{"formula": "SnMgCu2Te4", "sg": "I-42m", "xc": "AMSET without the carriers' screening of phonons (r2SCAN's bands fitted to HSE06's, with spin-orbit coupling)", "mobility of holes at 600 K by AMSET [cm²/(V s)]": 99, "peak power factor with holes at 600 K by AMSET [μW/(cm K²)]": 31.3, "Seebeck coefficient with 10¹⁹ holes per cm³ at 600 K by AMSET [μV/K]": 365, "peak figure of merit with holes at 600 K for an assumed lattice": 1.04, "mobility of holes at 600 K by AMSET along the second-best axis [cm²/(V s)]": 96, "rate at which polar phonons scatter holes in the pure crystal at 600 K [per ps]": 30.9}
{"formula": "Ca3SnSe4", "sg": "R-3m", "case": "temperature: 600, bands: hse06, carriers: holes, doping: 19", "xc": "AMSET without the carriers' screening of phonons (r2SCAN's bands fitted to HSE06's, with spin-orbit coupling)", "mobility of holes at 600 K by AMSET [cm²/(V s)]": 3, "mobility of holes at 600 K by AMSET along the second-best axis [cm²/(V s)]": 2, "share of polar phonons in the pure crystal's scattering of holes at 600 K [%]": 99, "rate at which polar phonons scatter holes in the pure crystal at 600 K [per ps]": 543.2, "mobility with 10¹⁹ holes per cm³ at 600 K by AMSET [cm²/(V s)]": 3, "conductivity with 10¹⁹ holes per cm³ at 600 K by AMSET [S/cm]": 5}
{"formula": "wurtzite-derived Mg2SbN3", "xc": "AMSET without the carriers' screening of phonons (r2SCAN's bands fitted to HSE06's, with spin-orbit coupling)", "mobility of holes at 600 K by AMSET [cm²/(V s)]": 7, "peak power factor with holes at 600 K by AMSET [μW/(cm K²)]": 3.8, "Seebeck coefficient with 10¹⁹ holes per cm³ at 600 K by AMSET [μV/K]": 425, "peak figure of merit with holes at 600 K for an assumed lattice": 0.20, "mobility of holes at 600 K by AMSET along the second-best axis [cm²/(V s)]": 2, "rate at which polar phonons scatter holes in the pure crystal at 600 K [per ps]": 136.8}
{"formula": "ordered MgGeAs1.5P0.5", "sg": "C2", "case": "temperature: 600, bands: hse06, carriers: holes, doping: 19", "xc": "AMSET without the carriers' screening of phonons (r2SCAN's bands fitted to HSE06's, without spin-orbit coupling)", "mobility of holes at 600 K by AMSET [cm²/(V s)]": 65, "mobility of holes at 600 K by AMSET along the second-best axis [cm²/(V s)]": 56, "share of polar phonons in the pure crystal's scattering of holes at 600 K [%]": 90, "rate at which polar phonons scatter holes in the pure crystal at 600 K [per ps]": 48.2, "mobility with 10¹⁹ holes per cm³ at 600 K by AMSET [cm²/(V s)]": 41, "conductivity with 10¹⁹ holes per cm³ at 600 K by AMSET [S/cm]": 65}
{"formula": "ScBiS3", "sg": "R3c", "xc": "AMSET without the carriers' screening of phonons (r2SCAN's bands fitted to HSE06's, with spin-orbit coupling)", "mobility of holes at 600 K by AMSET [cm²/(V s)]": 5, "peak power factor with holes at 600 K by AMSET [μW/(cm K²)]": 8.4, "Seebeck coefficient with 10¹⁹ holes per cm³ at 600 K by AMSET [μV/K]": 469, "peak figure of merit with holes at 600 K for an assumed lattice": 0.38, "mobility of holes at 600 K by AMSET along the second-best axis [cm²/(V s)]": 5, "rate at which polar phonons scatter holes in the pure crystal at 600 K [per ps]": 318.4}
{"formula": "rhombohedral BiAlO3", "sg": "R3c", "xc": "AMSET without the carriers' screening of phonons (r2SCAN's bands fitted to HSE06's, with spin-orbit coupling)", "mobility of holes at 600 K by AMSET [cm²/(V s)]": 1, "peak power factor with holes at 600 K by AMSET [μW/(cm K²)]": 4.7, "Seebeck coefficient with 10¹⁹ holes per cm³ at 600 K by AMSET [μV/K]": 564, "peak figure of merit with holes at 600 K for an assumed lattice": 0.25, "mobility of holes at 600 K by AMSET along the second-best axis [cm²/(V s)]": 1, "rate at which polar phonons scatter holes in the pure crystal at 600 K [per ps]": 525.4}
{"formula": "skutterudite Sn3Ir2S3", "sg": "R-3", "xc": "AMSET without the carriers' screening of phonons (r2SCAN's bands fitted to HSE06's, with spin-orbit coupling)", "mobility of holes at 600 K by AMSET [cm²/(V s)]": 144, "peak power factor with holes at 600 K by AMSET [μW/(cm K²)]": 8.0, "Seebeck coefficient with 10¹⁹ holes per cm³ at 600 K by AMSET [μV/K]": 202, "peak figure of merit with holes at 600 K for an assumed lattice": 0.37, "mobility of holes at 600 K by AMSET along the second-best axis [cm²/(V s)]": 143, "rate at which polar phonons scatter holes in the pure crystal at 600 K [per ps]": 48.3}
{"formula": "KP", "sg": "P2_12_12_1", "xc": "AMSET without the carriers' screening of phonons (r2SCAN's bands fitted to HSE06's, with spin-orbit coupling)", "mobility of holes at 600 K by AMSET [cm²/(V s)]": 2, "peak power factor with holes at 600 K by AMSET [μW/(cm K²)]": 3.4, "Seebeck coefficient with 10¹⁹ holes per cm³ at 600 K by AMSET [μV/K]": 458, "peak figure of merit with holes at 600 K for an assumed lattice": 0.16, "mobility of holes at 600 K by AMSET along the second-best axis [cm²/(V s)]": 1, "rate at which polar phonons scatter holes in the pure crystal at 600 K [per ps]": 500.9}
{"formula": "BiSr4NTe", "sg": "I4mm", "xc": "AMSET without the carriers' screening of phonons (r2SCAN's bands fitted to HSE06's, with spin-orbit coupling)", "mobility of holes at 600 K by AMSET [cm²/(V s)]": 17, "peak power factor with holes at 600 K by AMSET [μW/(cm K²)]": 4.4, "Seebeck coefficient with 10¹⁹ holes per cm³ at 600 K by AMSET [μV/K]": 288, "peak figure of merit with holes at 600 K for an assumed lattice": 0.17, "mobility of holes at 600 K by AMSET along the second-best axis [cm²/(V s)]": 22, "rate at which polar phonons scatter holes in the pure crystal at 600 K [per ps]": 207.6}
{"formula": "SnBeCu2Te4", "sg": "I-4", "case": "temperature: 600, carriers: holes, doping: 19", "xc": "AMSET, without screening, in r2SCAN with spin-orbit coupling", "mobility of holes at 600 K by AMSET [cm²/(V s)]": 128, "Seebeck coefficient with 10¹⁹ holes per cm³ at 600 K by AMSET [μV/K]": 76, "peak power factor with holes at 600 K by AMSET [μW/(cm K²)]": 36.6}
{"formula": "BaSiP2", "sg": "C2/c", "xc": "AMSET without the carriers' screening of phonons (r2SCAN's bands fitted to HSE06's, with spin-orbit coupling)", "mobility of holes at 600 K by AMSET [cm²/(V s)]": 1, "peak power factor with holes at 600 K by AMSET [μW/(cm K²)]": 5.0, "Seebeck coefficient with 10¹⁹ holes per cm³ at 600 K by AMSET [μV/K]": 556, "peak figure of merit with holes at 600 K for an assumed lattice": 0.26, "mobility of holes at 600 K by AMSET along the second-best axis [cm²/(V s)]": 2, "rate at which polar phonons scatter holes in the pure crystal at 600 K [per ps]": 547.5}
{"formula": "SrAgTeF", "sg": "P4/nmm", "xc": "AMSET without the carriers' screening of phonons (r2SCAN's bands fitted to HSE06's, with spin-orbit coupling)", "mobility of holes at 600 K by AMSET [cm²/(V s)]": 7, "peak power factor with holes at 600 K by AMSET [μW/(cm K²)]": 3.5, "Seebeck coefficient with 10¹⁹ holes per cm³ at 600 K by AMSET [μV/K]": 363, "peak figure of merit with holes at 600 K for an assumed lattice": 0.16, "mobility of holes at 600 K by AMSET along the second-best axis [cm²/(V s)]": 10, "rate at which polar phonons scatter holes in the pure crystal at 600 K [per ps]": 364.4}
{"formula": "Ba3Rh(CN)3", "sg": "P63/m", "xc": "AMSET without the carriers' screening of phonons (r2SCAN's bands fitted to HSE06's, with spin-orbit coupling)", "mobility of holes at 600 K by AMSET [cm²/(V s)]": 1, "peak power factor with holes at 600 K by AMSET [μW/(cm K²)]": 4.5, "Seebeck coefficient with 10¹⁹ holes per cm³ at 600 K by AMSET [μV/K]": 539, "peak figure of merit with holes at 600 K for an assumed lattice": 0.24, "mobility of holes at 600 K by AMSET along the second-best axis [cm²/(V s)]": 1, "rate at which polar phonons scatter holes in the pure crystal at 600 K [per ps]": 582.5}
{"formula": "Cd4SeS3", "sg": "Pmn21", "xc": "AMSET without the carriers' screening of phonons (r2SCAN's bands fitted to HSE06's, with spin-orbit coupling)", "mobility of holes at 600 K by AMSET [cm²/(V s)]": 5, "peak power factor with holes at 600 K by AMSET [μW/(cm K²)]": 7.6, "Seebeck coefficient with 10¹⁹ holes per cm³ at 600 K by AMSET [μV/K]": 446, "peak figure of merit with holes at 600 K for an assumed lattice": 0.31, "mobility of holes at 600 K by AMSET along the second-best axis [cm²/(V s)]": 5, "rate at which polar phonons scatter holes in the pure crystal at 600 K [per ps]": 247.6}
{"formula": "Mg2HgTe3", "sg": "Cc", "xc": "AMSET without the carriers' screening of phonons (r2SCAN's bands fitted to HSE06's, with spin-orbit coupling)", "mobility of holes at 600 K by AMSET [cm²/(V s)]": 10, "peak power factor with holes at 600 K by AMSET [μW/(cm K²)]": 7.9, "Seebeck coefficient with 10¹⁹ holes per cm³ at 600 K by AMSET [μV/K]": 415, "peak figure of merit with holes at 600 K for an assumed lattice": 0.37, "mobility of holes at 600 K by AMSET along the second-best axis [cm²/(V s)]": 9, "rate at which polar phonons scatter holes in the pure crystal at 600 K [per ps]": 221.4}
{"formula": "Bi2BaO4", "sg": "C2/m", "xc": "AMSET without the carriers' screening of phonons (r2SCAN's bands fitted to HSE06's, with spin-orbit coupling)", "mobility of holes at 600 K by AMSET [cm²/(V s)]": 1, "peak power factor with holes at 600 K by AMSET [μW/(cm K²)]": 3.2, "Seebeck coefficient with 10¹⁹ holes per cm³ at 600 K by AMSET [μV/K]": 552, "peak figure of merit with holes at 600 K for an assumed lattice": 0.18, "mobility of holes at 600 K by AMSET along the second-best axis [cm²/(V s)]": 0.0, "rate at which polar phonons scatter holes in the pure crystal at 600 K [per ps]": 769.9}
{"formula": "BiBO3", "sg": "P21/c", "xc": "AMSET without the carriers' screening of phonons (r2SCAN's bands fitted to HSE06's, with spin-orbit coupling)", "mobility of holes at 600 K by AMSET [cm²/(V s)]": 3, "peak power factor with holes at 600 K by AMSET [μW/(cm K²)]": 1.6, "Seebeck coefficient with 10¹⁹ holes per cm³ at 600 K by AMSET [μV/K]": 379, "peak figure of merit with holes at 600 K for an assumed lattice": 0.09, "mobility of holes at 600 K by AMSET along the second-best axis [cm²/(V s)]": 2, "rate at which polar phonons scatter holes in the pure crystal at 600 K [per ps]": 532.8}
{"formula": "chalcopyrite CdSnP2", "sg": "I-42d", "xc": "AMSET without the carriers' screening of phonons (r2SCAN's bands fitted to HSE06's, with spin-orbit coupling)", "mobility of holes at 600 K by AMSET [cm²/(V s)]": 62, "peak power factor with holes at 600 K by AMSET [μW/(cm K²)]": 40.8, "Seebeck coefficient with 10¹⁹ holes per cm³ at 600 K by AMSET [μV/K]": 399, "peak figure of merit with holes at 600 K for an assumed lattice": 0.99, "mobility of holes at 600 K by AMSET along the second-best axis [cm²/(V s)]": 59, "rate at which polar phonons scatter holes in the pure crystal at 600 K [per ps]": 50.3}
{"formula": "Mg3TeSe2", "sg": "Cmc2_1", "case": "temperature: 600, bands: hse06, carriers: holes, doping: 19", "xc": "AMSET without the carriers' screening of phonons (r2SCAN's bands fitted to HSE06's, with spin-orbit coupling)", "mobility of holes at 600 K by AMSET [cm²/(V s)]": 2, "mobility of holes at 600 K by AMSET along the second-best axis [cm²/(V s)]": 1, "share of polar phonons in the pure crystal's scattering of holes at 600 K [%]": 88, "rate at which polar phonons scatter holes in the pure crystal at 600 K [per ps]": 319.8, "mobility with 10¹⁹ holes per cm³ at 600 K by AMSET [cm²/(V s)]": 2, "conductivity with 10¹⁹ holes per cm³ at 600 K by AMSET [S/cm]": 3}
{"formula": "stannite CdCu2SiTe4", "xc": "AMSET without the carriers' screening of phonons (r2SCAN's bands fitted to HSE06's, with spin-orbit coupling)", "mobility of holes at 600 K by AMSET [cm²/(V s)]": 79, "peak power factor with holes at 600 K by AMSET [μW/(cm K²)]": 25.6, "Seebeck coefficient with 10¹⁹ holes per cm³ at 600 K by AMSET [μV/K]": 360, "peak figure of merit with holes at 600 K for an assumed lattice": 0.88, "mobility of holes at 600 K by AMSET along the second-best axis [cm²/(V s)]": 73, "rate at which polar phonons scatter holes in the pure crystal at 600 K [per ps]": 41.4}
{"formula": "TaSr3Sb3O", "sg": "Pnma", "xc": "AMSET without the carriers' screening of phonons (r2SCAN's bands fitted to HSE06's, with spin-orbit coupling)", "mobility of holes at 600 K by AMSET [cm²/(V s)]": 7, "peak power factor with holes at 600 K by AMSET [μW/(cm K²)]": 2.9, "Seebeck coefficient with 10¹⁹ holes per cm³ at 600 K by AMSET [μV/K]": 378, "peak figure of merit with holes at 600 K for an assumed lattice": 0.16, "mobility of holes at 600 K by AMSET along the second-best axis [cm²/(V s)]": 7, "rate at which polar phonons scatter holes in the pure crystal at 600 K [per ps]": 233.6}
{"formula": "Cu2Ba4O7", "sg": "P2_1/c", "xc": "AMSET without the carriers' screening of phonons (r2SCAN's bands fitted to HSE06's, with spin-orbit coupling)", "mobility of holes at 600 K by AMSET [cm²/(V s)]": 1, "peak power factor with holes at 600 K by AMSET [μW/(cm K²)]": 1.6, "Seebeck coefficient with 10¹⁹ holes per cm³ at 600 K by AMSET [μV/K]": 552, "peak figure of merit with holes at 600 K for an assumed lattice": 0.09, "mobility of holes at 600 K by AMSET along the second-best axis [cm²/(V s)]": 1, "rate at which polar phonons scatter holes in the pure crystal at 600 K [per ps]": 634.4}
{"formula": "SnCu2Tl2S4", "sg": "Ibam", "xc": "AMSET without the carriers' screening of phonons (r2SCAN's bands fitted to HSE06's, with spin-orbit coupling)", "mobility of holes at 600 K by AMSET [cm²/(V s)]": 6, "peak power factor with holes at 600 K by AMSET [μW/(cm K²)]": 3.7, "Seebeck coefficient with 10¹⁹ holes per cm³ at 600 K by AMSET [μV/K]": 395, "peak figure of merit with holes at 600 K for an assumed lattice": 0.20, "mobility of holes at 600 K by AMSET along the second-best axis [cm²/(V s)]": 5, "rate at which polar phonons scatter holes in the pure crystal at 600 K [per ps]": 444.4}
{"formula": "SrAlSiN3", "sg": "P21", "xc": "AMSET without the carriers' screening of phonons (r2SCAN's bands fitted to HSE06's, with spin-orbit coupling)", "mobility of holes at 600 K by AMSET [cm²/(V s)]": 6, "peak power factor with holes at 600 K by AMSET [μW/(cm K²)]": 2.9, "Seebeck coefficient with 10¹⁹ holes per cm³ at 600 K by AMSET [μV/K]": 375, "peak figure of merit with holes at 600 K for an assumed lattice": 0.15, "mobility of holes at 600 K by AMSET along the second-best axis [cm²/(V s)]": 4, "rate at which polar phonons scatter holes in the pure crystal at 600 K [per ps]": 280.8}
{"formula": "SnCa3Te4", "sg": "R-3m", "case": "temperature: 600, bands: hse06, carriers: holes, doping: 19", "xc": "AMSET without the carriers' screening of phonons (r2SCAN's bands fitted to HSE06's, with spin-orbit coupling)", "mobility of holes at 600 K by AMSET [cm²/(V s)]": 7, "mobility of holes at 600 K by AMSET along the second-best axis [cm²/(V s)]": 6, "share of polar phonons in the pure crystal's scattering of holes at 600 K [%]": 100, "rate at which polar phonons scatter holes in the pure crystal at 600 K [per ps]": 354.9, "mobility with 10¹⁹ holes per cm³ at 600 K by AMSET [cm²/(V s)]": 7, "conductivity with 10¹⁹ holes per cm³ at 600 K by AMSET [S/cm]": 10}
{"formula": "ordered Ga0.2Al0.8Sb", "sg": "Imm2", "xc": "AMSET without the carriers' screening of phonons (r2SCAN's bands fitted to HSE06's, with spin-orbit coupling)", "mobility of holes at 600 K by AMSET [cm²/(V s)]": 213, "peak power factor with holes at 600 K by AMSET [μW/(cm K²)]": 34.4, "Seebeck coefficient with 10¹⁹ holes per cm³ at 600 K by AMSET [μV/K]": 331, "peak figure of merit with holes at 600 K for an assumed lattice": 1.18, "mobility of holes at 600 K by AMSET along the second-best axis [cm²/(V s)]": 209, "rate at which polar phonons scatter holes in the pure crystal at 600 K [per ps]": 17.9}
{"formula": "Be2SnGeAs4", "sg": "I-4", "xc": "AMSET without the carriers' screening of phonons (r2SCAN's bands fitted to HSE06's, with spin-orbit coupling)", "mobility of holes at 600 K by AMSET [cm²/(V s)]": 173, "peak power factor with holes at 600 K by AMSET [μW/(cm K²)]": 40.2, "Seebeck coefficient with 10¹⁹ holes per cm³ at 600 K by AMSET [μV/K]": 340, "peak figure of merit with holes at 600 K for an assumed lattice": 1.06, "mobility of holes at 600 K by AMSET along the second-best axis [cm²/(V s)]": 181, "rate at which polar phonons scatter holes in the pure crystal at 600 K [per ps]": 23.2}
{"formula": "CaMg2Bi2", "sg": "P-3m1", "xc": "AMSET without the carriers' screening of phonons (r2SCAN's bands fitted to HSE06's, with spin-orbit coupling)", "mobility of holes at 600 K by AMSET [cm²/(V s)]": 68, "peak power factor with holes at 600 K by AMSET [μW/(cm K²)]": 13.1, "Seebeck coefficient with 10¹⁹ holes per cm³ at 600 K by AMSET [μV/K]": 276, "peak figure of merit with holes at 600 K for an assumed lattice": 0.47, "mobility of holes at 600 K by AMSET along the second-best axis [cm²/(V s)]": 52, "rate at which polar phonons scatter holes in the pure crystal at 600 K [per ps]": 82.7}
{"formula": "As2S5", "sg": "Fdd2", "xc": "AMSET without the carriers' screening of phonons (r2SCAN's bands fitted to HSE06's, with spin-orbit coupling)", "mobility of holes at 600 K by AMSET [cm²/(V s)]": 2, "peak power factor with holes at 600 K by AMSET [μW/(cm K²)]": 3.8, "Seebeck coefficient with 10¹⁹ holes per cm³ at 600 K by AMSET [μV/K]": 503, "peak figure of merit with holes at 600 K for an assumed lattice": 0.21, "mobility of holes at 600 K by AMSET along the second-best axis [cm²/(V s)]": 3, "rate at which polar phonons scatter holes in the pure crystal at 600 K [per ps]": 313.5}
{"formula": "SnGa4Sb2Te", "sg": "I-42m", "xc": "AMSET without the carriers' screening of phonons (r2SCAN's bands fitted to HSE06's, with spin-orbit coupling)", "mobility of holes at 600 K by AMSET [cm²/(V s)]": 229, "peak power factor with holes at 600 K by AMSET [μW/(cm K²)]": 41.3, "Seebeck coefficient with 10¹⁹ holes per cm³ at 600 K by AMSET [μV/K]": 322, "peak figure of merit with holes at 600 K for an assumed lattice": 1.26, "mobility of holes at 600 K by AMSET along the second-best axis [cm²/(V s)]": 220, "rate at which polar phonons scatter holes in the pure crystal at 600 K [per ps]": 16.9}
{"formula": "In2Te2S", "sg": "Cc", "case": "temperature: 600, bands: hse06, carriers: holes, doping: 19", "xc": "AMSET without the carriers' screening of phonons (r2SCAN's bands fitted to HSE06's, with spin-orbit coupling)", "mobility of holes at 600 K by AMSET [cm²/(V s)]": 9, "mobility of holes at 600 K by AMSET along the second-best axis [cm²/(V s)]": 8, "share of polar phonons in the pure crystal's scattering of holes at 600 K [%]": 93, "rate at which polar phonons scatter holes in the pure crystal at 600 K [per ps]": 221.4, "mobility with 10¹⁹ holes per cm³ at 600 K by AMSET [cm²/(V s)]": 8, "conductivity with 10¹⁹ holes per cm³ at 600 K by AMSET [S/cm]": 13}
{"formula": "Bi2OSe2", "sg": "P4/nmm", "case": "temperature: 600, carriers: holes, doping: 19", "xc": "AMSET, without screening, in r2SCAN with spin-orbit coupling", "mobility of holes at 600 K by AMSET [cm²/(V s)]": 46, "Seebeck coefficient with 10¹⁹ holes per cm³ at 600 K by AMSET [μV/K]": 254, "peak power factor with holes at 600 K by AMSET [μW/(cm K²)]": 14.2}